crystal  space group  case  method  remark  isotropic hyperfine interaction with the ²⁹Si nucleus [MHz]  b(²⁹Si) (A∥ = a + 2b) [MHz]
4H-SiC  P6_3mc, hexagonal  (v(Si)–S(C)) defect complex, 4H polytype, charge 0, spin 1, on the hexagonal site of C and the hexagonal site of Si, about Cs symmetry, nucleus: Si with 4 C at 1.83 to 1.91 Å, 1.83 Å from the atom with the most spin, mean of 2 alike, the higher in isotropic coupling's size of 2 such  HSE06  the isotropic part lacks core polarization  13.6  -0.50